Task: estimate the PBEsol result for the (100) surface of Co3Pd in Imm2 (6.4 Å film).
Answer: calculated energy gap 0.00 eV